Calculated properties

DFT-r2SCAN gives WInN₃ [R3c] (constrained to the YWN₃ lattice) (remark: without LO-TO splitting) a maximum zone-center phonon frequency (no LO-TO splitting) of 922 1/cm. vdW-DF-C09 gives Hf3Mg2 [R-3m] (remark: without LO-TO splitting) a maximum zone-center phonon frequency (no LO-TO splitting) of 306 1/cm. PET-OMat-S+D3(BJ) (machine-learned potential) predicts that MoLiRbO₄ [I4̄] (remark: without LO-TO splitting) has a maximum zone-center phonon frequency (no LO-TO splitting) of 856 1/cm. DFT-HSE06 predicts that AuRuMo [I4mm] (remark: without LO-TO splitting) has a maximum zone-center phonon frequency (no LO-TO splitting) of 235 1/cm. PET-OMat-S (machine-learned potential) predicts that Er2CuAu [Fm-3m] (remark: without LO-TO splitting) has a maximum zone-center phonon frequency (no LO-TO splitting) of 114 1/cm. PET-OMAD-S (machine-learned potential) predicts that ZrSeTe [F4̄3m] (remark: without LO-TO splitting) has a maximum zone-center phonon frequency (no LO-TO splitting) of 230 1/cm. DFT-r2SCAN predicts that Al₂CTe [I4̄2d] (remark: without LO-TO splitting) has a maximum zone-center phonon frequency (no LO-TO splitting) of 717 1/cm. DFT-HSE06 gives CoBaSiO₆ [P312] (remark: not the ground state; without LO-TO splitting) a maximum zone-center phonon frequency (no LO-TO splitting) of 737 1/cm.